{"compound": "monoclinic ZrO2", "system": "H-Nb pair (H_i–Nb_Zr), charge -1, C1 symmetry, local vibrational mode: the 2nd highest of 3", "method": "RPBE at r2SCAN's lattice", "ν_harm [cm-1]": 1194}
{"compound": "β-Si3N4(0001) functionalized with NH2 at 6.0/nm² and NH at 6.0/nm²", "system": "band of the antisymmetric C-H stretch of CH3 bonded to Si (4 modes per cell) at the reacting site after the step N-H* + SiMe2(NMe2)2 → N-SiMe2(NMe2)* + HNMe2, computational cell 1.5 nm² in area", "method": "r2SCAN+rVV10", "remark": "such values missed their lab check in r2SCAN+rVV10; the product may have lower forms", "intensity-weighted band centre (harmonic) [cm-1]": 3084, "anharmonic vibrational frequency in the Morse approximation [cm-1]": 2956, "harmonic vibrational frequency upon H-to-D isotopic substitution [cm-1]": 2281}
{"compound": "Si(001)-2×1 with all other surface sites capped by H", "system": "band of the antisymmetric stretch of H bonded to two Si (one mode per cell) at the reacting site after the step Cl* + H* → HCl(g) (with both atoms from the first of two neighbouring top atoms that aren't dimerised (SiH-Cl and SiH-H); each site atom also has an outer H), computational cell 2.4 nm² in area", "method": "rev-vdW-DF2", "remark": "the product may have lower forms", "ν̃_harm [cm-1]": 1510}
{"compound": "Ge(100)-(2×1), with one H on each dimer atom", "system": "band of the symmetric N-C stretch of CH3 bonded to N (mixed with the rock of CH3 bonded to N; one mode per cell) at the reacting site after the step Ge-H* + SiMe3(NMe2) → Ge-NMe2* + SiHMe3, 1.3 nm² cell", "method": "DFT-PBEsol", "remark": "the product may have lower forms", "ν̃_harm [cm-1]": 949}
{"compound": "4H-SiC", "space_group": "P63mc", "system": "interstitial H next to interstitial N, 4H polytype, charge +1, Cs symmetry, local vibrational mode: the 3rd highest of 5, mainly a stretch of C-N", "method": "RPBE at r2SCAN's lattice", "ν_harm [cm-1]": 1357}
{"compound": "hafnon (HfSiO4)", "system": "vacancy-Si pair (V_O–Si_Hf), charge +2, Cs symmetry, local vibrational mode: the 2nd highest of 5, mostly of atoms other than the defect's Si, in a phonon gap", "method": "PBEsol at r2SCAN's lattice", "remark": "its lab check passed, but had no case like this", "harmonic frequency calculated in the 96-atom host supercell [cm-1]": 817}
{"compound": "α-cristobalite SiO2(101) surface with 4.9 single silanol groups per nm²", "system": "band of the rock of CH3 bonded to N (the 3rd highest in wavenumber of 4 such; one mode per cell) at the reacting site after the step O-H* + SiMe2(NMe2)2 → O-SiMe2(NMe2)* + HNMe2, computational cell 1.6 nm² in area", "method": "r2SCAN+rVV10", "remark": "such values missed their lab check in r2SCAN+rVV10; the product may have lower forms", "ν̃_harm [cm-1]": 1115, "harmonic vibrational frequency upon H-to-D isotopic substitution [cm-1]": 852}
{"compound": "gaseous AlOBr⁺", "system": "doublet, cation of: bromooxoaluminium", "method": "ωB97X-D3(BJ)", "ω_1 (harmonic, 4 modes in ascending order) [cm-1]": 144, "ω_2 (harmonic, 4 modes in ascending order) [cm-1]": 153, "ω_3 (harmonic, 4 modes in ascending order) [cm-1]": 426, "ω_4 (harmonic, 4 modes in ascending order) [cm-1]": 935}
{"compound": "OH-covered monoclinic HfO2(-111) (2.3 terminal OH nm⁻², 2.3 bridging OH nm⁻²)", "system": "band of the O-H stretch of weakly hydrogen-bonded OH bonded to two Hf (one mode per cell) at the reacting site after the step OH* + aniline → NHPh* + H2O, computational cell 1.3 nm² in area", "method": "rev-vdW-DF2", "remark": "such values missed their lab check in r2SCAN+rVV10; the product may have lower forms", "ν̃_harm [cm-1]": 3388}
{"compound": "gaseous Mo(O)H2", "system": "name: dihydridooxomolybdenum", "method": "ωB97X-D3(BJ)", "ω_1 (harmonic, 6 modes in ascending order) [cm-1]": 208, "ω_2 (harmonic, 6 modes in ascending order) [cm-1]": 548, "ω_3 (harmonic, 6 modes in ascending order) [cm-1]": 755, "ω_4 (harmonic, 6 modes in ascending order) [cm-1]": 1110, "ω_5 (harmonic, 6 modes in ascending order) [cm-1]": 1826, "ω_6 (harmonic, 6 modes in ascending order) [cm-1]": 1848}
{"compound": "hydroxylated (010) face of β-phase Ga2O3 with singly coordinated OH at 5.8 nm⁻² and bridging OH at 5.8 nm⁻²", "system": "band of the O-H stretch of hydrogen-bonded OH bonded to two Ga (the 2nd highest in wavenumber of 4 such; 2 modes per cell), computational cell 1.4 nm² in area", "method": "r2SCAN+rVV10", "remark": "such values missed their lab check in r2SCAN+rVV10; noisy force constants", "intensity-weighted band centre (harmonic) [cm-1]": 3301, "harmonic vibrational frequency upon H-to-D isotopic substitution [cm-1]": 2405}
{"compound": "bare Cu(111) surface", "system": "band of the antisymmetric C-H stretch of CH3 bonded to C (mixed with the antisymmetric C-H stretch of CH2 bonded to C and S; the lower in wavenumber of 2 such; one mode per cell) at the reacting site after the step EtSH → SEt* + H* (EtSH dissociates at a bond to H), computational cell 0.9 nm² in area", "method": "rev-vdW-DF2", "remark": "such values missed their lab check in r2SCAN+rVV10; the product may have lower forms", "ν̃_harm [cm-1]": 2973}